- melilite-type Ba<sub>2</sub>CoGe<sub>2</sub>O<sub>7</sub> (110), outermost layer GeO, subsurface 2 O, from the bulk band edges: r2SCAN+U ionization potential 5.64 eV
- Zr2FePdBi2 (I-42d), (101) surface, ending in half a plane of ZrBi over Pd, from the bulk band edges: DFT (r2SCAN) ionization potential 3.90 eV